First-principles data

Crystal, Space group, System, Method, Result
AuCuGe2Y, I-4m2, recoil-free γ-ray resonance absorption by gold-197, r²SCAN, quadrupole splitting (Au) -0.75 mm/s; field gradient Vzz (Au) -7.09 ×10²¹ V/m²; field gradient's asymmetry (Au) 0.00
CuC2NH2Br, P-1, -, HSE06 + SOC, undoped Seebeck coefficient (900 K) 339 μV/K
IrSn2Sr, P21/m, -, r²SCAN, field gradient Vzz (Ir) 4.13 ×10²¹ V/m²; field gradient's asymmetry (Ir) 0.85
Co3Ir2La8, C2/m, recoil-free γ-ray resonance absorption by iridium-193, r²SCAN, quadrupole splitting (Ir) 1.56 mm/s; field gradient Vzz (Ir) 9.21 ×10²¹ V/m²; field gradient's asymmetry (Ir) 0.79